GLLB-SC gives PbBi₂Sb₂Te₇ (P3m1) a hole eff. mass (directional harmonic avg.) of 0.086 m0.

DFT (PBEsol) gives the lanthanum scandium aluminum oxide La₂ScAlO₆ (P4/mmm) a hole eff. mass (directional harmonic avg.) of 0.754 m0.

DFT (PBEsol) gives lead hafnium oxide (P4mm) a ρ_calc of 10.28 g/cm^3, a mean nearest-neighbour distance of 2.134 angstrom, a lattice parameter a of 4.097 angstrom, a unit-cell parameter c of 4.172 angstrom and an avg. NN distance at the Hf site (5 neighbors) of 2.048 angstrom.

DFT (r2SCAN) gives the zinc indium gallium oxide Zn₄InGaO₇ (P6₃/mmc) an electron band mass of 0.20 m0.

HSE06@PBE predicts that LiCH3O3 (Pna21) (-1% biaxial strain in the (001) plane) has a calculated electronic band gap of 7.21 eV.

PET-OMat-S (machine-learned potential) gives iron monosulfide (I4̄m2) a maximum zone-centre vibrational frequency of the computational cell of 373.4 cm⁻¹.

DFT (PBE) gives Ti2CrCo3 (P63/mmc) a total magnetic moment per atom of 0.00 μ_B/atom.

DFT (PBEsol) gives the tantalum vanadium oxide TaV₃O₈ (Cmmm) ((100) plane strained biaxially by -1.6%) a total magnetic moment per atom of 0.33 μ_B/atom.